Calculated properties

hybrid DFT (HSE06) predicts that a pair made of C replacing Al and Si replacing Al (CAl–SiAl) in alpha-aluminium oxide (lowest-energy configuration for each charge state) (remark: the supercell may bias an open shell's anisotropy; a charge isn't stable at this strain; not checked against measurements) has a transition level above the valence band top at +2% biaxial strain in the (001) plane (+2/+1) of 4.412 eV.

hybrid DFT (HSE06) predicts that Hf on La's site next to Y on La's site in hexagonal La2O3 (space group P-3m1) (in its lowest form at each charge) (remark: the supercell may bias an open shell's anisotropy; a charge isn't stable at this strain; not checked against measurements) has a transition level above the valence band top at +2% biaxial strain in the (001) plane (0/-1) of 4.673 eV.